First-principles data

We ran r2SCAN+rVV10 on Pt(MeCp)Me3 adsorbed on bare Mo(110) (adsorbed as the whole molecule, 0.89 per square nanometre) (remark: partly dissociated, with a bond stretched by over 18%) and found that its net Bader charge on the adsorbate is -1.73 e and its work function change on adsorption is -0.82 eV.